[r²SCAN+rVV10] K2CuVTe4 (space group #70): V/N = 32.5 Å3/atom